Calculated properties

DFT (PBE) run on RbAgIn₂Br₈ in P1̄ finished: atomic volume = 34 Å³ per atom
optB88-vdW run on Sc2AsPO8 in I-4m2 (remark: doubtful) finished: average electron effective mass = 0.92 mₑ